First-principles data

Formula  Symmetry  System  Theory  Remark  Result
Bi2Mg3(0001) slab  R-3c  11.5 Å thick film  r2SCAN  -  specific surface energy 0.41 J m-2
Cl6HgPdTl2(010) slab  C2/m  10.2 Å thick film  LDA  -  IP 6.41 eV
Co4NiPd  P3m1  -  PBEsol  -  a 2.533 Å; unit-cell parameter c 12.13 Å; theoretical density 9.873 g/cm³; mean nearest-neighbor separation 2.433 Å; shortest interatomic contact 2.404 Å
O8Se2SrU  P-1  sulfur on the oxygen site (SO) (site 5 of 8), 1/16 substitution  PBEsol  -  a 5.966 Å; lattice constant b 6.820 Å; unit-cell parameter c 11.45 Å; ⟨d_NN⟩ at the dopant site 2.162 Å; relative variation of the volume per atom 6.020 %
As2CsInMg(010) slab  C2/m  6.6 Å thick film  AM05  -  computed E_g 0.00 eV
CoFe3Ni3Pt  Cm  -  SevenNet-0 (machine-learned potential)  -  atomic volume 11.6 Å³/atom
AsCuSr  -  (11-20) slab, slab thickness of about 8 Å, indexed in the ordered cell, As atoms nearest the surface replaced with Bi  BLYP  -  electronic density of states near the Fermi level (within about 0.2 eV) 0.389 states/eV per atom
Ti4Ir3  P-1  -  PBEsol  -  electronic density of states near the Fermi level (within about 0.4 eV) 0.809 states/eV per atom; VRH shear modulus G 84.18 GPa; VRH Young's modulus 224.6 GPa; Poisson's ratio from the Hill-averaged bulk and shear moduli 0.334; isotropic aggregate V_P 5.207 km s⁻¹; transverse elastic wave velocity in the polycrystal 2.601 km s⁻¹
Mn3Ni2(110) slab  P4/mmm  7.8 Å thick film  HSE06  -  computed E_g 0.00 eV
CaCuRuSi2(100) slab  I-4m2  6.0 Å thick film  r2SCAN  -  specific surface energy 1.52 J m-2
C2SiV  P3m1  -  optB86b-vdW  -  electronic density of states near the Fermi level (within about 0.4 eV) 0.393 states/eV per atom
HfIr2Mn(110) slab  Fm-3m  8.9 Å thick film  r2SCAN  -  total magnetic moment per atom 1.12 μB/atom
Ru2V5(100) slab  C2/m  9.3 Å thick film  BLYP  doubtful: it includes the strain energy of another functional's geometry  specific surface energy 2.56 J m-2
Pb6S5Te(110) slab  P2/m  7.3 Å thick film  PBEsol  -  E_vac − E_CBM 4.13 eV
Ba2Ir3O8  C2/m  fluorine on the oxygen site (FO) (site 2 of 3), 1/16 substitution  r2SCAN  -  substitutional energy -0.81 eV
AuRbS2Zn  C2/m  bromine on the sulfur site (BrS), 1/12 substitution  HSE06  -  computed maximum gap around the Fermi energy 1.188 eV; computed energy separation between the highest filled and lowest empty states 0.793 eV; net magnetic moment of the simulation cell (spin only) 1 μB; maximum local spin moment 0.190 μB
Al3Hf2Ir  R-3m  neutral hafnium on the aluminum site (HfAl), pure-element reservoirs, 24-atom supercell  PBEsol  -  E_form 1.26 eV
BaPdSi3(100) slab  I4mm  4.4 Å thick film  MS-PBEl  -  electron work function 3.28 eV
Mg3Y3CuZnAl  P-6  La substituting for Y, 1 in 9  r²SCAN+SOC  doubtful: it includes the strain energy of another functional's geometry  substitutional energy 0.32 eV
Ga3RhSc2  P63/mmc  cadmium on the gallium site (CdGa), 1/18 substitution  SG4  doubtful: it includes the strain energy of another functional's geometry  substitutional energy 1.12 eV
RhSbSe4  C2/m  sheet, 3 layers  N12  -  E_vac − E_CBM 4.51 eV
Ir2PdTi3  P4/mmm  neutral palladium on the iridium site (PdIr), pure-element reservoirs, 24-atom supercell  vdW-DF2  doubtful: it includes the strain energy of another functional's geometry  E_form 0.93 eV
Sr3Zn3Si2Ge  R32  -  PBEsol  -  formation energy per atom -0.47 eV/atom
MnPd12Sb3  P4/mmm  neutral antimony vacancy (VSb) (site 2 of 2), supercell of 32 atoms  r2SCAN  -  electronic density of states near the Fermi level (within about 0.4 eV) 0.568 states/eV per atom; spin polarization P close to the Fermi level -3.26 %; net magnetic moment of the simulation cell (spin only) 10.3 μB; maximum local spin moment 4.206 μB